Simulation summary

## ordered In₀.₂Ga₀.₈P₀.₂As₀.₈ (Imm2, No. 44), (100) face, 8.1 Å thick layer
MACE-MPA-0 (machine-learned potential) results
surface energy: 0.5 J/m2

## GaRuZrSc (P4mm, No. 99), (110) face, 9.2 Å thick layer
rev-vdW-DF2 results
density of states within about 0.2 eV of the Fermi level: 0.688 states/eV per atom

## GeP, substitutional arsenic impurity at the phosphorus site in a sheet, 1 out of 18
DFT (r2SCAN) results
substitution energy: 0.0 eV

## GaCoFe (I4mm, No. 107), (100) face, 4.3 Å thick layer
DFT (PBEsol) results
mean distance to the nearest neighbour: 2.369 Å
distance between the film's outermost nuclei: 3.426 Å
shortest distance between two atoms: 2.279 Å